[PBEsol] Ag2CdSiSe2Te2 [Fmm2, #42] (remark: doubtful: the gap is so narrow that the bands may be crossed or inverted): calculated E_g (direct) = 0.113 eV
[rev-vdW-DF2] HfSnSe2Te2 [P-3m1], -2.4% uniaxial strain along [0001]: D(E) averaged from about 0.2 eV below to about 0.2 eV above E_F = 0.182 states/eV per atom, strain energy E_s = 1.855 meV/atom, σ_uniaxial (tensile > 0) = -0.773 GPa